First-principles data

According to MPB, on r2SCAN with the gap of HSE06, InSiS₃ in P-31m, #162 has a smallest distance between the centers of two waveguides for 1310 nm light of 1292 nm.

At the MPB, on r2SCAN+rVV10 with the gap of HSE06 level, TlLaSe2 in R-3m shows a smallest distance between the centers of two waveguides for 1310 nm light of 1210 nm.

At the MPB, on r2SCAN with the gap of HSE06 level, AcAgSe2 in P21/c shows a smallest distance between the centers of two waveguides for 1310 nm light of 1178 nm.

At the MPB, on r2SCAN with the gap of HSE06 level, KLaSe₂ in R-3m, #166 shows a smallest distance between the centers of two waveguides for 1310 nm light of 1642 nm.